Calculated properties

## triclinic TaTi5C5 (space group P-1), neutral V_Ti center (site 2 of 3), 33-atom simulation cell
r²SCAN results
density of states within about 0.4 eV of the Fermi level: 0.352 states/eV per atom

## orthorhombic W2Ta3N5 (space group Amm2), neutral V_N center (site 3 of 5), 50-atom simulation cell
PBEsol results
density of states within about 0.4 eV of the Fermi level: 0.324 states/eV per atom

## Nb3Rh (space group Pm-3n), W substituting for Nb, 16.7% W
WC results
density of states within about 0.4 eV of the Fermi level: 0.990 states/eV per atom

## monoclinic Fe10ZrSi2 (space group C2/m), Ga_Si center, 1/4 substitution
HSE06 results
density of states within about 0.4 eV of the Fermi level: 0.351 states/eV per atom
spin polarisation near the Fermi level: -23.07 %
net spin moment of the cell: 50.81 μB
largest spin moment on one atom: 3.067 μB

## orthorhombic Cu4La2MgSi3 (space group C222), Al_Si center (5-fold site), 1/9 substitution
PBEsol results
density of states within about 0.4 eV of the Fermi level: 0.484 states/eV per atom

## MgRh4Zn2Ge (space group P4/mmm)
BEEF-vdW results
density of states within about 0.4 eV of the Fermi level: 0.334 states/eV per atom

## orthorhombic IrMo2ReTa4 (space group Pmmm)
vdW-DF3-opt1 results
density of states within about 0.4 eV of the Fermi level: 0.481 states/eV per atom

## MgZn2-type Tc2Sc, neutral V_Tc center (6-fold site), 36-atom simulation cell
optB88-vdW results
density of states within about 0.4 eV of the Fermi level: 0.986 states/eV per atom

## hexagonal ordered Hf0.5Ti0.5Pd2Al (space group P-6m2), Ge_Al center, 1/8 substitution
HSE12s results
density of states within about 0.4 eV of the Fermi level: 0.435 states/eV per atom

## orthorhombic Sc5Ge2Te2 (space group Cmce), Sn_Ge center, 1/8 substitution
LDA results
density of states within about 0.4 eV of the Fermi level: 0.834 states/eV per atom

## orthorhombic SnIn3Ti12 (space group Pmmm)
PBEsol results
density of states within about 0.4 eV of the Fermi level: 1.427 states/eV per atom

## tetragonal Ni5Co4Fe4 (space group I4/m), neutral V_Ni center (next to 4 Fe and 8 Ni), 26-atom simulation cell
vdW-DF2 results
density of states within about 0.4 eV of the Fermi level: 1.046 states/eV per atom
spin polarisation near the Fermi level: -49.64 %
net spin moment of the cell: 38.84 μB
largest spin moment on one atom: 2.695 μB

## Y6LiCu11Sn3Ge9 (space group P2)
AM05 results
density of states within about 0.4 eV of the Fermi level: 0.323 states/eV per atom

## monoclinic Al3Pd (space group P21/m)
WC results
density of states within about 0.4 eV of the Fermi level: 0.276 states/eV per atom

## orthorhombic Ti2Zr3C4N (space group Imm2)
optB86b-vdW results
density of states within about 0.4 eV of the Fermi level: 0.204 states/eV per atom

## tetragonal Co8Ge (space group I4/mmm), neutral H_i center, 27-atom simulation cell
r²SCAN results
density of states within about 0.4 eV of the Fermi level: 0.793 states/eV per atom
spin polarisation near the Fermi level: -64.55 %
net spin moment of the cell: 41.87 μB
largest spin moment on one atom: 1.891 μB